H2S on clean TiN(100), 0.86 intact molecules per nm² by RPBE (remark: the program warned about an electronic state) → shortest bond from adsorbate S to surface Ti 2.93 angstrom
clean C54-TiSi2(001) with adsorbed H2S, 0.64 intact molecules per nm² by optB88-vdW (remark: the thin slab distorts; the surface is metastable, as it has a lower form; at best metastable, as a reacted form is lower in r2SCAN+rVV10) → shortest bond from adsorbate S to surface Ti 2.61 angstrom